{"compound": "BaAg₂MgV₂O₈", "space_group": "P-3, No. 147", "system": "F_O, site 2d at 1/3 2/3 0.98", "method": "r2SCAN with HSE06 band edges", "remark": "further charges may be stable", "ΔEb (classical, nonradiative hole capture, q = 0) [eV]": 0.85}
{"compound": "monoclinic Cr₃Se₄", "method": "r2SCAN + spin-orbit coupling", "MAE density [MJ/m³]": 0.12, "MAE [meV per magnetic atom]": 0.035, "magnetic anisotropy field HK [T]": 0.36}